## Lu(NO3)(OH)2 [P21]
r2SCAN+rVV10 results
electron mass (along b): 5.5 m_e
electron mass (at 5° from the normal to the bc plane): 12 m_e
electron mass (at 5° from c): 41 m_e

## Cu₂InGaS₄ [I4̄]
r2SCAN meta-GGA results
electron mass (in the ab plane): 0.15 m_e
electron mass (along c): 0.16 m_e

## BaGdCuTe2Se [Cmcm]
r2SCAN+rVV10 results
electron mass (along a): 0.28 m_e
electron mass (along b): 0.67 m_e
electron mass (along c): 1.0 m_e

## KFe₄(PO₄)₃ [P2₁/c]
r2SCAN+U results
electron mass (along b): 14 m_e
electron mass (at 6° from a): 18 m_e

## CaSn₂S₄ [Pnma]
r2SCAN+rVV10 results
electron mass (along c): 0.47 m_e
electron mass (along b): 0.82 m_e
electron mass (along a): 2.1 m_e

## thallium cyanamide [P1̄]
r2SCAN+rVV10 results
electron mass (at 13° from [111]): 0.53 m_e
electron mass (at 6° from a): 0.70 m_e
electron mass (at 30° from [110]): 1.1 m_e

## La₃GeS₆ [Cmc2₁]
r2SCAN+rVV10 results
electron mass (along c): 0.53 m_e
electron mass (along b): 8.7 m_e
electron mass (along a): 13 m_e

## Co₂PaO₄ [Imma]
r2SCAN+U results
electron mass (along a): 3.5 m_e
electron mass (along c): 3.7 m_e
electron mass (along b): 5.5 m_e

## CuH10C10P2O2I [C2]
r2SCAN+rVV10 results
electron mass (at 19° from the normal to the ab plane): 3.3 m_e
electron mass (along b): 3.6 m_e
electron mass (at 19° from a): 7.1 m_e

## RbKCoBr4 [P21/m]
r2SCAN+U+rVV10 results
electron mass (at 11° from c): 16 m_e

## KInMo₂O₈ [Pnma]
r2SCAN meta-GGA results
electron mass (along b): 1.6 m_e
electron mass (along c): 17 m_e
electron mass (along a): 20 m_e

## hexagonal potassium hexafluorochromate(IV)
r2SCAN+U results
electron mass (in the ab plane): 21 m_e

## Cs₄PtAs₂ [R3̄m]
r2SCAN+rVV10 results
electron mass (in the ab plane): 2.7 m_e
electron mass (along c): 1.1 m_e

## C₁₂H₁₄BiBr₅N₂ [P2₁/c]
r2SCAN+rVV10 results
electron mass (at 2° from a): 1.9 m_e
electron mass (along b): 4.2 m_e
electron mass (at 2° from the normal to the ab plane): 11 m_e

## HfP₂S₆ [P4₂/m]
r2SCAN meta-GGA results
electron mass (in the ab plane): 0.87 m_e
electron mass (along c): 0.91 m_e

## FeV2O6 [P1]
r2SCAN+U results
electron mass (at 14° from the normal to the bc plane): 2.8 m_e
electron mass (at 11° from c): 5.3 m_e
electron mass (at 8° from the normal to the ac plane): 17 m_e

## Ba₂CaYCo₈O₁₄ [P1]
r2SCAN+U results
electron mass (along [1−10]): 24 m_e

## SrInBr₂Cl [P2₁/m]
r2SCAN+rVV10 results
electron mass (along a): 0.50 m_e
electron mass (along b): 1.9 m_e
electron mass (normal to the ab plane): 16 m_e

## SrN [C2/m]
r2SCAN meta-GGA results
electron mass (along b): 1.5 m_e
electron mass (at 20° from the normal to the bc plane): 1.9 m_e
electron mass (at 20° from c): 3.9 m_e

## Ba₃Ni₆V₂O₈(AsO₄)₄ [P1]
r2SCAN+U results
electron mass (along a): 23 m_e

## double perovskite Ca2FeWO6 [P21/c]
r2SCAN+U results
electron mass (at 13° from c): 1.6 m_e
electron mass (along b): 2.5 m_e
electron mass (at 13° from the normal to the bc plane): 5.4 m_e

## K₂Ag₂NpTe₄ [C2/m]
r2SCAN+rVV10 results
electron mass (at 7° from a): 2.6 m_e
electron mass (along b): 3.9 m_e
electron mass (at 7° from the normal to the ab plane): 12 m_e

## Tl3YBi2Se6 [C2/m]
r2SCAN+rVV10 results
electron mass (at 12° from [10−1]): 0.16 m_e
electron mass (along b): 0.32 m_e
electron mass (at 17° from [101]): 0.40 m_e

## Rb3Ac2USe6 [C2/m]
r2SCAN+rVV10 results
electron mass (along b): 0.47 m_e
electron mass (at 8° from a): 0.50 m_e
electron mass (at 8° from the normal to the ab plane): 0.65 m_e

## YMnPaO₆ [P312]
r2SCAN+U results
electron mass (in the ab plane): 16 m_e
electron mass (along c): 45 m_e

## CrGeSe3 [R-3]
r2SCAN+rVV10 results
electron mass (in the ab plane): 0.46 m_e
electron mass (along c): 0.91 m_e

## Ti2O(PO4)2·H2O [P21]
r2SCAN meta-GGA results
electron mass (at 5° from c): 11 m_e
electron mass (at 5° from the normal to the bc plane): 23 m_e
electron mass (along b): 26 m_e

## Na₂NdDyS₄ [P2/m]
r2SCAN meta-GGA results
electron mass (along b): 0.51 m_e
electron mass (along a): 0.52 m_e
electron mass (normal to the ab plane): 0.78 m_e

## Zn₃Ga₂(SeO₃)₆ [P2₁/c]
r2SCAN meta-GGA results
electron mass (at 7° from c): 3.5 m_e
electron mass (along b): 8.7 m_e
electron mass (at 7° from the normal to the bc plane): 10 m_e

## Li2(NH3)8Te2 [P-1]
r2SCAN+rVV10 results
electron mass (at 8° from [10−1]): 0.61 m_e
electron mass (at 21° from b): 3.3 m_e
electron mass (at 13° from [1−11]): 7.7 m_e

## CsLiF₂ [C2/c]
r2SCAN meta-GGA results
electron mass (along b): 0.48 m_e
electron mass (at 10° from [101]): 0.53 m_e
electron mass (at 24° from a): 0.54 m_e

## Na2Li2PdO4 [C2/m]
r2SCAN meta-GGA results
electron mass (along b): 0.80 m_e
electron mass (along c): 0.91 m_e
electron mass (normal to the bc plane): 11 m_e